According to PET-OMAD-S (machine-learned potential), the neutral point defect Pd<sub>Mo</sub> (next to 1 Mo and 11 Pd) in orthorhombic Mo<sub>3</sub>Pd<sub>13</sub> intermetallic (Amm2, #38) (Mo-rich limit, 32-atom supercell) has a ΔE<sub>f</sub> of 0.02 eV.
At the MACE-MPA-0 (machine-learned potential) level, a neutral Al-on-La antisite in La2Rh4AlGe3 (P-4m2) (40-atom cell, from the pure elements) shows a ΔE<sub>f</sub> of 3.20 eV.
According to DFT (PBEsol), the neutral point defect v<sub>O</sub> (site 1 of 2) in rhombohedral La<sub>2</sub>YLuO<sub>6</sub> (lanthanum yttrium lutetium oxide) (R3, #146) (supercell size: 30 atoms, reference: pure elements) has a ΔE<sub>f</sub> of 6.51 eV.
At the DFT-LDA level, the neutral point defect v<sub>Pd</sub> in tetragonal RhPd<sub>2</sub>In<sub>4</sub> intermetallic (I4/mmm, #139) (supercell size: 28 atoms, reference: pure elements) (remark: doubtful: it includes the strain energy of another functional's geometry) shows a ΔE<sub>f</sub> of 1.03 eV.
At the r2SCAN meta-GGA level, the neutral point defect v<sub>Ni</sub> in tetragonal Hf<sub>4</sub>NiAl intermetallic (P4/mcc, #124) (supercell size: 24 atoms, reference: pure elements) shows a ΔE<sub>f</sub> of 2.33 eV.
At the HSE06 hybrid DFT level, the neutral point defect B<sub>i</sub> in trigonal AgAl<sub>5</sub> intermetallic (P3m1, #156) (Al-rich limit, 48-atom supercell) (remark: doubtful: it includes the strain energy of another functional's geometry) shows a ΔE<sub>f</sub> of 1.10 eV.
According to HSE06 hybrid DFT, the neutral point defect v<sub>As</sub> (site 1 of 2) in tetragonal As<sub>5</sub>In<sub>8</sub>N<sub>3</sub> (I-4m2, #119) (supercell size: 32 atoms, reference: pure elements) (remark: doubtful: it includes the strain energy of another functional's geometry) has a ΔE<sub>f</sub> of 1.55 eV.
According to PET-OMat-S (machine-learned potential), the neutral point defect v<sub>Cl</sub> in a sheet of ClHLu (supercell size: 24 atoms, reference: pure elements) has a ΔE<sub>f</sub> of 3.90 eV.
According to AM05, the neutral point defect v<sub>Zr</sub> (13-fold site) in trigonal Zr<sub>6</sub>RhAs<sub>2</sub> (zirconium rhodium arsenide) (P31m, #157) (supercell size: 27 atoms, reference: pure elements) (remark: doubtful: it includes the strain energy of another functional's geometry) has a ΔE<sub>f</sub> of 3.27 eV.
According to r2SCAN meta-GGA, the neutral point defect As<sub>Ga</sub> (site 1 of 2) in tetragonal InGaAs<sub>2</sub> (indium gallium arsenide) (I-42m, #121) (supercell size: 32 atoms, reference: pure elements) has a ΔE<sub>f</sub> of 2.29 eV.
According to DFT-LDA, the neutral point defect v<sub>F</sub> (site 1 of 6) in a sheet of ZnBi<sub>2</sub>F<sub>12</sub> (zinc bismuth fluoride) (supercell size: 30 atoms, reference: pure elements) (remark: doubtful: it includes the strain energy of another functional's geometry) has a ΔE<sub>f</sub> of 1.84 eV.
At the r²SCAN+D3(BJ) level, the neutral point defect v<sub>Ca</sub> in hexagonal CaZnSi (calcium zinc silicide) (P6<sub>3</sub>/mmc, #194) (supercell size: 54 atoms, reference: pure elements) (remark: doubtful) shows a ΔE<sub>f</sub> of 3.52 eV.
According to DFT (PBEsol), the neutral point defect In<sub>Au</sub> in cubic AuInSb (gold indium antimonide) (F-43m, #216) (supercell size: 48 atoms, reference: pure elements) has a ΔE<sub>f</sub> of 0.76 eV.
According to TM, the neutral point defect Ti<sub>Sr</sub> in monoclinic SrPbTi<sub>2</sub>O<sub>6</sub> (strontium lead titanium oxide) (C2/m, #12) (supercell size: 40 atoms, reference: pure elements) (remark: doubtful: it includes the strain energy of another functional's geometry) has a ΔE<sub>f</sub> of 1.84 eV.
According to r2SCAN meta-GGA, the neutral point defect Se<sub>Te</sub> (4-fold site) in orthorhombic BaSeTe (Imm2, #44) (supercell size: 36 atoms, reference: pure elements) has a ΔE<sub>f</sub> of 0.23 eV.
According to PET-OMat-S (machine-learned potential), the neutral point defect v<sub>As</sub> (site 5 of 6) in trigonal As<sub>3</sub>BIn<sub>2</sub> (P3m1, #156) (supercell size: 48 atoms, reference: pure elements) has a ΔE<sub>f</sub> of 1.14 eV.
According to r2SCAN meta-GGA, the neutral point defect Tl<sub>i</sub> in monoclinic TlCr<sub>5</sub>Se<sub>8</sub> (thallium chromium selenide) (C2/m, #12) (supercell size: 28 atoms, reference: pure elements) has a ΔE<sub>f</sub> of 0.97 eV.
According to rMS-RPBEl, the neutral point defect Nb<sub>Ta</sub> in tetragonal TiTa<sub>2</sub>NbC<sub>4</sub> (titanium tantalum niobium carbide) (P4/mmm, #123) (supercell size: 32 atoms, reference: pure elements) (remark: doubtful: it includes the strain energy of another functional's geometry) has a ΔE<sub>f</sub> of 0.07 eV.
At the r²SCAN+SOC level, the neutral point defect v<sub>Rh</sub> (4-fold site) in tetragonal SrRh<sub>2</sub>Zn<sub>2</sub> intermetallic (I4/mmm, #139) (supercell size: 30 atoms, reference: pure elements) (remark: doubtful: it includes the strain energy of another functional's geometry) shows a ΔE<sub>f</sub> of 0.54 eV.
According to PET-MAD-S 1.6 (machine-learned potential), a neutral Ga-on-Pt antisite in Pt3In8Ga (Pm-3m) (24-atom cell, from the pure elements) has a ΔE<sub>f</sub> of 1.67 eV.
At the DFT-LDA level, a neutral S interstitial in Ge6SSe3Te2 (P1) (36-atom cell, from the pure elements) (remark: doubtful: it includes the strain energy of another functional's geometry) shows a ΔE<sub>f</sub> of 0.97 eV.
At the MACE-MPA-0 (machine-learned potential) level, the neutral point defect H<sub>i</sub> in tetragonal BaMg<sub>2</sub>Ag<sub>4</sub> intermetallic (I4/mmm, #139) (supercell size: 28 atoms, reference: pure elements) shows a ΔE<sub>f</sub> of 0.09 eV.
According to SevenNet-l3i5 (machine-learned potential), the neutral point defect v<sub>N</sub> in cubic Hf<sub>3</sub>N<sub>4</sub> (I-43d, #220) (N-rich limit, 28-atom supercell) has a ΔE<sub>f</sub> of 2.32 eV.
According to DFT (PBEsol), the neutral point defect Sb<sub>i</sub> in hexagonal Gd<sub>5</sub>Sb<sub>3</sub> (gadolinium antimonide) (P6<sub>3</sub>/mcm, #193) (Gd-rich limit, 32-atom supercell) has a ΔE<sub>f</sub> of 1.11 eV.
At the DFT-LDA level, the neutral point defect v<sub>N</sub> (site 3 of 3) in trigonal AsB<sub>6</sub>N<sub>3</sub>P<sub>2</sub> (P3m1, #156) (supercell size: 48 atoms, reference: pure elements) (remark: doubtful: it includes the strain energy of another functional's geometry) shows a ΔE<sub>f</sub> of 4.53 eV.
At the DFT (PBEsol) level, a neutral As vacancy (site 2 of 7) in Ga2Al5As7 (R3m) (42-atom cell, from the pure elements) shows a ΔE<sub>f</sub> of 3.19 eV.
At the r2SCAN meta-GGA level, a neutral Hg vacancy in HgZn4S5 (I-4) (40-atom cell, from the pure elements) shows a ΔE<sub>f</sub> of 3.15 eV.
According to HSE06 hybrid DFT, the neutral point defect v<sub>Ge</sub> (next to 3 Si and 1 Sn) in triclinic Ge<sub>3</sub>Si<sub>7</sub>Sn<sub>4</sub> (P1, #1) (supercell size: 28 atoms, reference: pure elements) (remark: doubtful: it includes the strain energy of another functional's geometry) has a ΔE<sub>f</sub> of 1.44 eV.
According to r2SCAN meta-GGA, a neutral Ga vacancy (site 6 of 6) in Ga3AlP4 (P3m1) (48-atom cell, from the pure elements) has a ΔE<sub>f</sub> of 4.89 eV.
According to PET-OMat-S (machine-learned potential), the neutral point defect Se<sub>Nb</sub> in triclinic NbNi<sub>2</sub>SeTe<sub>2</sub> (P-1, #2) (supercell size: 36 atoms, reference: pure elements) (remark: doubtful: it includes the strain energy of another functional's geometry) has a ΔE<sub>f</sub> of 2.78 eV.
According to HSE06 hybrid DFT, a neutral Ni-on-Cu antisite in RuNiCu (P3m1) (27-atom cell, from the pure elements) (remark: doubtful: it includes the strain energy of another functional's geometry) has a ΔE<sub>f</sub> of 0.14 eV.
At the DFT-LDA level, the neutral point defect Al<sub>Mg</sub> (next to 1 Al, 3 Mg and 12 Zn) in monoclinic Mg<sub>3</sub>Zn<sub>8</sub>Al intermetallic (Cm, #8) (supercell size: 36 atoms, reference: pure elements) (remark: doubtful: it includes the strain energy of another functional's geometry) shows a ΔE<sub>f</sub> of 0.72 eV.